DFT results

Calculations on H2 as a molecular interstitial in a low-density model of amorphous InGaZnO4 at 5.24 g/cm³ (average over void-adjacent sites, EF = EC, referenced to gas-phase H2) with HSE06 (relaxed in HSE06) (remark: a learned potential made the glass; not checked against measurements) yield a formation energy (charge 0, where H2 stays whole) of -0.03 eV.

Calculations on the Ge–O bond-breaking reaction in the etching of GeO2 by aqueous HF2⁻ with NH4⁺, modeled by the Ge(OH)3-OGe(OH)3 cluster (3 more waters included explicitly, 1 mol dm⁻³ etchant with its components already associated, proceeds associatively) with LC-ωPBE-D3(BJ)/SMD//B3LYP-D4 (remark: this method missed its lab check) yield a Gibbs energy barrier at 25 °C (largest rise from the reactants or any minimum reached first) of 27.1 kJ/mol and a log10 of the Eyring rate per bond in s⁻¹ (25 °C, 1 mol/L of preassociated etchant) of 8.0.

Calculations on one CO2 molecule in phosphosilicate glass with one P to eight Si (modelled as Si32P4O74) (at one cell's lowest site, centred 2.98 Å from the nearest atom of the undisturbed glass, closest contact C to O 2.97 Å) with r²SCAN on r²SCAN+rVV10 geometries (remark: not checked against measurements; the glass is a bond-switching model) yield a solution energy (from the free gas, negative if bound) of -0.21 eV.

Calculations on a single Mo adatom on clean TaC(100) with rev-vdW-DF2 (remark: the same calculation in r2SCAN+rVV10 missed its lab check on barriers) yield a hopping diffusion barrier in the easiest direction of 0.165 eV.